r²SCAN run on Pb6Ba2Li in No. 225 finished: states at Fermi level with spin-orbit coupling = 0.42 per eV per atom
r2SCAN+rVV10 run on IrAg2NaCl8 in No. 10 finished: states at Fermi level with spin-orbit coupling = 0.49 per eV per atom
r2SCAN+rVV10 run on GaAlBi2 in R3m finished: states at Fermi level with spin-orbit coupling = 0.05 per eV per atom
r²SCAN run on URuSi in Pnma finished: states at Fermi level with spin-orbit coupling = 0.88 per eV per atom
r²SCAN run on Ga3Hf5 in No. 193 finished: states at Fermi level with spin-orbit coupling = 0.68 per eV per atom
r²SCAN run on IrRbO3 in No. 63 finished: states at Fermi level with spin-orbit coupling = 0.23 per eV per atom
r²SCAN run on Rb2MnIr3O12 in R-3m finished: states at Fermi level with spin-orbit coupling = 0.41 per eV per atom
r2SCAN+rVV10 run on TbNpPo4 in Imm2 finished: states at Fermi level with spin-orbit coupling = 0.32 per eV per atom
r2SCAN+rVV10 run on GaAu2Ba6 in No. 69 finished: states at Fermi level with spin-orbit coupling = 0.76 per eV per atom
r2SCAN+rVV10 run on BiFeO in P2/c finished: states at Fermi level with spin-orbit coupling = 0.29 per eV per atom
r²SCAN run on Ir3Ca5O12 in No. 189 finished: states at Fermi level with spin-orbit coupling = 0.14 per eV per atom